{"formula": "Ba4Bi2N", "sg": "#139", "xc": "r2SCAN+rVV10", "magnetisation [T]": 0.031, "spin polarisation at Fermi level [%]": -24}
{"formula": "In2SbP", "sg": "#115", "xc": "r2SCAN+rVV10", "volume [Å³ per atom]": 29.8}
{"formula": "Pd8SnTe2", "sg": "#12", "xc": "r²SCAN", "absorption of a small sphere in water (400 to 700 nm) [μm²/μm³]": 20, "absorption of a small sphere in water (700 to 1350 nm) [μm²/μm³]": 4.0}
{"formula": "Ba2Ag3Zn2", "sg": "#12", "xc": "r²SCAN", "mean Bader basin volume (Ba) [Å³]": 29.0, "mean Bader basin volume (Ag) [Å³]": 27.0, "mean Bader basin volume (Zn) [Å³]": 23.8}
{"formula": "Pd5AgGe", "sg": "#123", "xc": "r²SCAN", "permittivity at 633 nm (ε1)": -5.8, "permittivity at 633 nm (ε2)": 18}
{"formula": "Na2MgZnBi2", "sg": "#72", "xc": "r2SCAN+rVV10", "mean electron mass [electron masses]": 0.35}
{"formula": "Sr8PdPtAu2", "sg": "#10", "xc": "r²SCAN", "states at the Fermi level [per eV per atom]": 0.48}
{"formula": "Li2PuCl6", "sg": "#136", "xc": "r2SCAN+U", "energy of formation [eV per atom]": -2.04}
{"formula": "Y8PtGa2", "sg": "#12", "xc": "r²SCAN", "permittivity at 633 nm (ε1)": -2.7, "permittivity at 633 nm (ε2)": 19}
{"formula": "HfCo2P2", "sg": "I4/mmm", "xc": "r²SCAN", "mean interband ε2 from 800 to 2500 nm": 39}
{"formula": "Pb2UO2(TeO3)3", "sg": "#14", "xc": "r²SCAN", "energy above hull [meV/atom]": 0.0, "cohesive energy [eV/atom]": 4.59, "density [g/cm³]": 7.27, "formation energy with spin-orbit coupling [eV/atom]": -1.661, "experiment": "density = 7.42 g/cm³ (monoclinic, calculated from X-ray cell)"}
{"formula": "Na3Ce3ThS8", "sg": "R-3m", "xc": "r2SCAN+rVV10", "nearest neighbours (Th–S) [Å]": 2.78, "nearest neighbours (Ce–S) [Å]": 2.86, "nearest neighbours (Na–S) [Å]": 2.95}
{"formula": "Ca2Pd", "sg": "#140", "xc": "r²SCAN", "width of hyperbolic range [eV]": 0.00, "mean interband ε2 from 800 to 2500 nm": 35}
{"formula": "BaAc2BeS5", "sg": "#140", "xc": "r²SCAN", "electron density of states mass [m_e]": 0.70, "effective density of conduction states at 300 K [per cm³]": 1.5e+19, "distance to the next conduction band [eV]": 0.27, "hole mass [m_e]": 0.88, "hole density of states mass [m_e]": 1.6, "effective density of valence states at 300 K [per cm³]": 4.9e+19}
{"formula": "Hf3Nb2In3", "sg": "Immm", "xc": "r²SCAN", "colour CIELAB (L*)": 80, "colour CIELAB (a*)": -1, "colour CIELAB (b*)": 4, "colour CIELAB (C*)": 4}
{"formula": "CaLa2Rh4Sb3", "sg": "#115", "xc": "r²SCAN", "mean Bader basin volume (Ca) [Å³]": 12.7, "mean Bader basin volume (La) [Å³]": 22.9, "mean Bader basin volume (Rh) [Å³]": 22.6, "mean Bader basin volume (Sb) [Å³]": 24.1}
{"formula": "Sc2RuPt", "sg": "#123", "case": "Mössbauer hyperfine parameters of 99Ru", "xc": "r²SCAN", "isomer shift against Ru metal (Ru) [mm/s]": -0.13, "quadrupole coupling (Ru) [mm/s]": 0.19, "field gradient Vzz (Ru) [×10²¹ V/m²]": 2.46, "field gradient's asymmetry (Ru)": 0.00}
{"formula": "MnFe3", "sg": "#44", "xc": "r²SCAN", "mean Bader basin volume (Mn) [Å³]": 12.4, "mean Bader basin volume (Fe) [Å³]": 13.0}
{"formula": "CaInAl", "sg": "#62", "xc": "r²SCAN", "quadrupole coupling size (In) [MHz]": 70.8, "highest NQR line (In) [MHz]": 11.7, "field gradient Vzz (Al) [×10²¹ V/m²]": 1.04, "field gradient's asymmetry (Al)": 0.31, "quadrupole coupling size (Al) [MHz]": 3.67, "highest NQR line (Al) [MHz]": 1.08}
{"formula": "MgAu7Al2", "sg": "#139", "xc": "r²SCAN", "mean interband ε2 from 800 to 2500 nm": 46}
{"formula": "BaCa2MoN4", "sg": "#61", "xc": "r²SCAN", "mean Bader charge (Ba) [e]": 1.43, "mean Bader charge (Ca) [e]": 1.50, "mean Bader charge (Mo) [e]": 2.05, "mean Bader charge (N) [e]": -1.62}
{"formula": "CaNiPuS3", "sg": "#63", "xc": "r²SCAN", "quadrupole coupling size (Ni) [MHz]": 8.13, "highest NQR line (Ni) [MHz]": 4.57}
{"formula": "Y6As2Te3S", "sg": "C2/m", "xc": "r2SCAN+rVV10", "nearest neighbours (Y–S) [Å]": 2.76, "nearest neighbours (Y–As) [Å]": 2.84, "nearest neighbours (Y–Te) [Å]": 3.09}
{"formula": "Fe6CoRh", "sg": "#65", "xc": "r²SCAN", "plasma frequency [eV]": 5.38, "rms Fermi velocity [×10⁵ m/s]": 6.51, "resistivity times mean free path [×10⁻¹⁶ Ω m²]": 12.8, "lowest plasma frequency [eV]": 5.11, "highest plasma frequency [eV]": 5.63, "resistivity times mean free path along best axis [×10⁻¹⁶ Ω m²]": 11.5}